Simulation summary

compound; system; method; remark; result
reaction Ru(dmbd)* + O* → Ru(CH3C(CH)C(CH2)CH3)* + OH* on Ru(0001); dmbd: 2,3-dimethylbutadiene; RPBE//rev-vdW-DF2; this method puts whole depositions too far uphill; energy of reaction with all species adsorbed separately 1.05 eV
borophosphosilicate glass with a 3:2:14 molar ratio of boron to phosphorus to silicon (model composition Si28B6P4O75); reaction P=O + NH3 → P(NH2)-OH of one molecule with one P=O bond, at one 1.46 Å bond picked for a low product, with the attacked P bonded to 4 O, and the double bond's O to 1 P; r2SCAN on r2SCAN+rVV10 geometries; "the same calculation in r2SCAN+rVV10 missed its lab check on reaction energies; the glass is a bond-switching model; other bonds change too"; net reaction energy E_rxn (reference: molecule in vacuum and empty glass matrix, negative values favorable) -0.02 eV
the reaction Mo(NH)(CO)* → Mo(CO)* + NH* on Mo/N-terminated β-Mo2N(001); -; RPBE//rev-vdW-DF2; this method puts whole depositions too far uphill; energy of reaction with all species adsorbed separately 0.44 eV
amorphous SiO2 with 4.1 OH per nm²; reaction Ru(acac)2(CO)2 → Ru(acac)2(CO)* + CO (Ru(acac)2(CO)2 = bis(acetylacetonato)dicarbonylruthenium), 1.45 nm² cell; optB88-vdW//r2SCAN+rVV10; "not checked against measurements; one patch of a glass that a learned potential made; the slab has a lower form"; "E(adsorbed products) − E(separated reactants) -0.11 eV; energy of the separated products relative to the separated reactants 0.18 eV; desorption energy of the gaseous by-product 0.29 eV"
Hf2Si2O5N2 (amorphous); reaction Si-N + H2O → Si-OH + H-N of one molecule with one Si-N bond, for one typical Si–N bond of length 1.7 Å, Si bound to 2 O and 2 N, departing N bound to 3 Si, Si–N–Si angles of 122° and 123° to this bond; PBE0-D3(BJ) on r2SCAN+rVV10 geometries; "the same calculation in r2SCAN+rVV10 missed its lab check on reaction energies; a learned potential made the glass; other bonds change too; the search is unsure in glasses with a metal; the attacked bond doesn't fully break"; net reaction energy E_rxn (reference: molecule in vacuum and empty glass matrix, negative values favorable) 0.39 eV
Rh(acac)2 + H → Rh(acac) + H(acac) (all species adsorbed on Rh(111)); Hacac: acetylacetone (enol), acac: acetylacetonate; rev-vdW-DF2; this method puts whole depositions too far uphill; energy of reaction with all species adsorbed separately 0.91 eV
otherwise clean Ge(001)-2×1 in which one Sn atom replaces the first atom's dimer partner; reaction H* + H* → H2(g) (recombinative desorption) at neighbouring atoms of two dimers in one row (Ge-H and Ge-H), slab model with a 2.56 nm² lateral cell; RPBE//r2SCAN+rVV10; not checked against measurements; "ΔE_rxn (separated products) 0.51 eV; reaction energy with products still adsorbed 0.54 eV; desorption energy of the gaseous product -0.03 eV"
otherwise H-saturated Si(001)(2×1) containing SB steps without rebonding; "reaction AsH2* + H* → AsH* + H2(g) (elimination from an adsorbed fragment; the group's H leaves with the other site's H, and its As atom bonds to that site) at two neighbouring atoms of a step's edge (Si-AsH2 and Si-H), slab model with a 4.73 nm² lateral cell"; r2SCAN+rVV10; not checked against measurements; "ΔE_rxn (separated products) 0.93 eV; reaction energy with products still adsorbed 0.87 eV; desorption energy of the gaseous product 0.05 eV"
Mo(110) with 0.9×10¹⁴ F/cm² on its terrace; etch step *Mo + *F → MoF(g) (the Mo is an adatom, and takes F from the terrace), periodic surface cell, 1.12 nm² in area; RPBE//r2SCAN+rVV10; not checked against measurements; "ΔE_rxn (to adsorbed products) 0.06 eV; ΔE_rxn with the product adsorbed in its lowest-energy form found -0.42 eV"
the reaction CCHCHCO* → CCCHCO* + H* on W(110); -; RPBE//rev-vdW-DF2; not checked against measurements; energy of reaction with all species adsorbed separately -0.01 eV
SiH3SiH* dissociation to SiH3* and SiH* on the silicon-terminated hexagonal MoSi2(10-11) surface; -; r2SCAN+rVV10//rev-vdW-DF2; "not checked against measurements; the surface itself rearranges"; energy of reaction with all species adsorbed separately -0.34 eV
elementary step SiF2N(CH3)2* + * → SiFN(CH3)2* + F* on tetragonal WSi2(112) with Si termination; -; rev-vdW-DF2; not checked against measurements; energy of reaction with all species adsorbed separately 0.30 eV
reaction Ti(CH3CH(CH3)O)3N* → Ti(CH3CH(CH3)O)3* + N* on N/Ti-terminated TiN(100); -; rev-vdW-DF2; this method puts whole depositions too far uphill; energy of reaction with all species adsorbed separately 2.33 eV
a-Si3N4 surface bearing 4.3 NH2 groups and 4.3 NH groups per nm²; reaction N-H* + MoF6 → N-MoF5* + HF, 1.16 nm² of surface per supercell; r2SCAN+rVV10; "not checked against measurements; its edge-sharing tetrahedra may be unusually reactive; one patch of a glass that a learned potential made; the slab has a lower form"; "E(adsorbed products) − E(separated reactants) -0.69 eV; energy of the separated products relative to the separated reactants -0.37 eV; desorption energy of the gaseous by-product 0.33 eV"
Cu(100) with 3.9 I per nm² on its terrace; etch step *CuI + *I → CuI2(g) (the Cu is an adatom, and takes I from the terrace), 1.01 nm² cell; rev-vdW-DF2//r2SCAN+rVV10; not checked against measurements; "ΔE_rxn (to adsorbed products) -0.02 eV; ΔE_rxn with the product adsorbed in its lowest-energy form found -0.31 eV"
CH2OH_ads → CHOH_ads + H_ads step on the Ru/Si-terminated surface of CsCl-type RuSi(110); -; RPBE//rev-vdW-DF2; not checked against measurements; energy of reaction with all species adsorbed separately 0.04 eV